DFT results

With DFT-r2SCAN, we obtain for a Σ19(116) grain boundary in Mo with S in hole 1 and O in hole 2 and N for its tight atom an excess volume per unit area of 1.12 Å and an area-specific resistance of 1.430 fΩ m².
Calculations on oxygen on Al(111) at -4.9% strain with the mean of r2SCAN and BEEF-vdW yield an O chemisorption energy at 1/4 ML of -4.35 eV, a differential adsorption energy of oxygen on going from 1/4 to 1/2 monolayer of -4.32 eV, a ΔE_ads(O, 1/2 → 1 ML) of -4.57 eV, a work function change at 1/4 ML of 0.09 eV and a ΔE for exchanging the top two layers in the presence of oxygen of 0.00 eV atom⁻¹.
Calculations on sample 2 of the contact of amorphous Co0.50Si0.50 on silicon with Si replaced by P at plane 2, site 1 (4 Si neighbours) with r2SCAN (VASP, relaxed, k points: 4) yield a dopant segregation energy referenced to the bulk of -0.84 eV, an n-SBH change of -0.300 eV and a change in volume relative to the undoped structure of -1.94 Å3.
Calculations on As-doped a-Ti0.50(Si,Ge)0.50/Si0.5Ge0.5 contact sample 23 (dopant on Si site 1, layer 3, neighbors: 4 Si) with HSE06 + SOC yield a dopant segregation energy referenced to the bulk of -0.72 eV and an n-SBH change of -0.710 eV.
Calculations on O2 on Mo(110) with 3/8 ML of preadsorbed O away from the pair with BEEF-vdW (Quantum ESPRESSO) yield an O2 dissociation energy barrier ΔE‡ of 0.00 eV, an O2 dissociative chemisorption energy of -6.99 eV and a φ of the starting surface before O2 is added of 5.34 eV.
With kinetic Monte Carlo on the mean of r2SCAN and BEEF-vdW, we obtain for oxygen on Ta(110), after 3 L of O2 at 350 K (remark: a saddle wasn't confirmed) a coverage of adsorbed oxygen of 0.31 ML.
Calculations on a Ru (10-12) grain boundary with interstitial C at site 1 and substitutional S at the loose site with DFT-r2SCAN yield an excess volume per unit area of 1.42 Å and an area-specific resistance of 0.871 fΩ m².
Calculations on a Σ27(115) grain boundary in Co with O at interstitial site 1 with r2SCAN (our DFT code, mesh ang: 45) yield an energy of segregation per defect of -1.03 eV and a grain boundary energy per unit area of 0.19 J m⁻².
Calculations on As_Si in the film at the a-Ti0.50Si0.50/Si interface (sample 14, site 11, neighbors: 8 Ti, 1 Si) with DFT-r2SCAN yield a change in volume relative to the undoped structure of 0.884 Å3, an energy remaining after the dopant is removed of -0.00022 eV and an unsigned residual change in volume following dopant removal of 0.070 Å3.
Calculations on the copper Σ5(210) boundary with an interstitial oxygen impurity at site #1 with LDA (CP2K, on a learned potential's structure, mesh ang: 28, transmission mesh ang: 130) yield an area-specific resistance of 1.162 fΩ m².
With HSE06 + SOC, we obtain for S substituting for Si in the film (site 6, 7 Ti and 2 Si neighbors) of the amorphous Ti0.50Si0.50/Si contact (wide sample 3) a dopant segregation energy referenced to the bulk of -1.75 eV and an n-SBH change of 0.035 eV.
With r2SCAN (our DFT code, four layers), we obtain for O/Ti(1 ML)/Ir/Pd(111) (ε = +1.4%) an O chemisorption energy at 1/4 ML of -7.01 eV.
With BEEF-vdW (VASP), we obtain for O* on strained V(110) (ε = -3%) an O chemisorption energy at 1/4 ML of -4.87 eV and a differential adsorption energy of oxygen on going from 1/4 to 1/2 monolayer of -4.02 eV.
Calculations on the Si/amorphous Ti0.50Si0.50 interface (sample 7) with P in place of Si at site 3 of layer 1 (neighboring atoms: 4 Ti and 2 Si) with r2SCAN (VASP, relaxed) yield a dopant segregation energy referenced to the bulk of -1.25 eV, an n-SBH change of -0.06 eV and a change in volume relative to the undoped structure of -0.744 Å3.
With kinetic Monte Carlo on BEEF-vdW (VASP), we obtain for chemisorbed oxygen on Pd(111) dosed at 350 K with 3 L of O2 a coverage of adsorbed oxygen of 0.00 ML.
With ωB97M-V (PySCF, basis: jul-cc-pV(Q+d)Z), we obtain for the reaction of F(HO)2Si-OSiF3 with two HF molecules an E_rxn of -0.170 eV.
With LDA (CP2K, unrelaxed, basis: double-ζ polarised, grid ry: 600, mesh ang: 24, reach ang: 12, transmission mesh ang: 130), we obtain for the (11-23) ruthenium grain boundary an area-specific resistance of 0.651 fΩ m².
Calculations on a Σ3(111) boundary in molybdenum containing an interstitial oxygen impurity at site 2 with DFT-r2SCAN yield an energy of segregation per defect of -2.49 eV, a grain boundary energy per unit area of -0.25 J m⁻² and an excess volume per unit area of 0.465 Å.
Calculations on the B-doped a-Ti0.50(Si,Ge)0.50/Si0.5Ge0.5 contact (sample 1, dopant on Ge site 3 in plane 3, with 2 Ge and 2 Si neighbors) with HSE06 (VASP, unrelaxed) yield a dopant segregation energy referenced to the bulk of -0.52 eV and an n-SBH change of 0.745 eV.
With DFT-r2SCAN, we obtain for a Σ3(111) grain boundary in Ir with N in hole 1, in a 2-fold cell an excess volume per unit area of 0.806 Å and an area-specific resistance of 0.834 fΩ m².
Calculations on Σ9(221) Cu with S_i at GB site 3 with r2SCAN (CP2K, on a learned potential's structure, mesh ang: 28, transmission mesh ang: 130) yield an area-specific resistance of 0.769 fΩ m².
With CCSD(T) at the basis limit, we obtain for the F(H3SiO)2Si-OH + HF + H2O reaction a barrier of 0.098 eV.
Calculations on O/Ru(1 ML)/Re/Tc(0001) (ε = +2.2%) with r2SCAN (our DFT code, free layers: 2, k points: 12, layers: 4) yield an O chemisorption energy at 1/4 ML of -3.22 eV.
Calculations on the Si/amorphous Ti0.50Si0.50 interface (sample 7) with B in place of Si at site 3 of layer 1 (neighboring atoms: 4 Ti and 2 Si) with HSE06 + SOC yield a dopant segregation energy referenced to the bulk of -0.45 eV and an n-SBH change of 0.120 eV.